Simulation summary

otherwise clean InAs(110) surface, reaction AsH2C(CH3)3(g) + CH3* → AsHC(CH3)3* + CH4(g) (exchange with a surface group; the molecule's H atom bonds to the surface group's C atom, and the rest of the molecule stays on the surface) at a surface In atom, a neighbouring As bears H, 1.57 nm² cell; r2SCAN+rVV10; Bader charge of reacting In (TS): 0.94 e; Bader charge of reacting C (TS): -0.42 e; Bader charge of reacting As (TS): 0.31 e; Bader charge of reacting H (TS): 0.14 e
InF$_3$ (01-12), ligand transfer F* + Ga(CH3)3 → CH3* + GaF(CH3)2, which hands CH3 to a top In atom (originally bonded to 6 F), 1.17 nm² cell; r2SCAN+rVV10 (remark: the saddle may be that of another motion); q$_{Bader}$(In, reacting atom) at the TS: 1.95 e; q$_{Bader}$(F, reacting atom) at the TS: -0.77 e; q$_{Bader}$(Ga, reacting atom) at the TS: 1.45 e; q$_{Bader}$(C, reacting atom) at the TS: -0.37 e